Computed values

Calculations on Cd dissolved in cubic tungsten (Pm$\bar{3}$n, #223) with PBEsol on r²SCAN geometries (remark: the same calculation in r2SCAN missed its lab check on differences between solutes) yield an equilibrium vacancy-mechanism diffusion activation energy Q, measured from its lowest-energy site of 6.32 eV. With r2SCAN, we obtain for dissolved Cr in Hf (P63/mmc) (remark: this method missed its lab check on differences between solutes) an equilibrium vacancy-mechanism diffusion activation energy Q, measured from its lowest-energy site of 3.34 eV. Calculations on dissolved In in Re (P63/mmc) with optB86b-vdW on r²SCAN geometries (remark: the same calculation in r2SCAN missed its lab check on differences between solutes) yield an equilibrium vacancy-mechanism diffusion activation energy Q, measured from its lowest-energy site of 4.73 eV.